Calculated properties

Cs2TlSb (space group #44), As atom occupying a Sb lattice site, 1-in-9 replacement
functional: DFT-HSE06
remark: doubtful
theoretical maximum bandgap in the neighbourhood of the Fermi energy: 0.557 eV
theoretical energy gap between occupied and unoccupied states: 0.557 eV

Au13Cu2(100) slab (space group #2), slab thickness = 9.9 Å
functional: DFT-r2SCAN
DOS near EF (about ±0.2 eV): 0.298 states/eV per atom

ordered CsRb0.5KLi0.5Bi (space group #160)
functional: MACE-MPA-0 (machine-learned potential)
Voigt–Reuss–Hill shear modulus: 5.45 GPa
Young's modulus E in the Hill approximation: 14.22 GPa
ω_max(Γ) of the simulation cell: 403.0 1/cm
Rb3K2LiBi2–Cs3K2LiBi2 mixing energy (R-3m endmembers as reference): -2.007 meV/atom
polycrystalline Poisson's ratio ν (Hill average): 0.303
polycrystalline P-wave velocity: 2.184 km s⁻¹

Mg4Ag5Zn, (110) film, about 9 Å thick
functional: MVS
work function: 4.14 eV

SnPt2Se6, sheet
functional: DFT-PBEsol
valence band maximum below the vacuum level: 5.83 eV

Pt11Al5 (space group #10)
functional: mBEEF
DOS near EF (about ±0.4 eV): 0.334 states/eV per atom

ordered Mg2Sn0.5Ge0.5O4 (space group #216)
functional: DFT-r2SCAN
formation energy per atom: -2.56 eV atom⁻¹

AlB2PAs2(100) slab (space group #44), slab thickness = 3.5 Å
functional: DFT (LDA)
valence band maximum below the vacuum level: 5.70 eV

Ta3Au2(001) slab (space group #139), slab thickness = 7.6 Å
functional: PET-MAD-S 1.6 (machine-learned potential)
surface formation energy: 1.57 J/m²

orthorhombic dibarium silicate, Bi atom occupying a Si lattice site, 1-in-4 replacement
functional: DD-RSH-CAM
remark: doubtful
theoretical maximum bandgap in the neighbourhood of the Fermi energy: 3.858 eV

MgV5Ru6(001) slab (space group #71), slab thickness = 6.3 Å
functional: HSE12s
theoretical energy gap: 0.00 eV

ordered AgZnIn0.25Ga0.75 (space group #156)
functional: PET-MAD-S 1.6 (machine-learned potential)
bulk modulus: 73 GPa

Ca2VIr3 (space group P63/mmc), neutral V vacancy, 36-atom cell, from the pure elements
functional: DFT-HSE06
remark: doubtful: it includes the strain energy of another functional's geometry
formation enthalpy: 2.87 eV

Ag2BiInS4 (space group Pmn21), Hg substituting for In, 1 in 4
functional: DFT-r2SCAN
total spin moment per cell: 0.912 Bohr magnetons
maximum spin magnetic moment on a single atom: 0.093 Bohr magnetons

Sr2MgBi2(110) slab (space group #36), slab thickness = 4.7 Å
functional: DFT-r2SCAN
valence band maximum below the vacuum level: 3.82 eV

Sn4SeS4 (space group #87)
functional: MACE-MPA-0 (machine-learned potential)
volume per atom: 25.6 Å^3/atom

MgTl2Cl4 (space group C2/m), (010) surface, 9.5 Å film
functional: HISS
remark: doubtful: it includes the strain energy of another functional's geometry
surface formation energy: 0.16 J/m²

aluminium nitride (AlN) (space group #225), Zn atom occupying an Al lattice site, 1-in-16 replacement
functional: DFT-r2SCAN
a: 4.053 Å
mean distance between the dopant and its 6 nearest neighbours: 2.101 Å
lattice volume change on a per-atom basis: 1.404 %

Mn5Si3 (space group #193), Ga atom occupying a Si lattice site, 1-in-12 replacement
functional: DFT-PBEsol
remark: doubtful: the cells may be in different spin or electronic states, so their differences needn't come from the stated change
substitution energy E_sub: 1.22 eV

L21 MnCu2Al(110) slab, slab thickness = 8.3 Å
functional: DFT-PBEsol
remark: doubtful
spin polarization around the Fermi energy: -19.59 %

ordered Ga0.5Al0.5P0.5Sb0.5(010) slab (space group #8), slab thickness = 6.1 Å
functional: MACE-MPA-0 (machine-learned potential)
surface formation energy: 0.46 J/m²

In3Ga3STe5 (space group #8)
functional: r2SCAN+D3(BJ)
reciprocal of the direction-averaged inverse hole effective mass: 0.326 m₀

FeMoO4Cl (space group #129), 2D form, 2L
functional: optB88-vdW
remark: not the ground state
cleaving energy: 0.59 J/m²

GeRhTe3 (space group #148), 2D form, 3L
functional: HSE06+D3
cleaving energy: 0.28 J/m²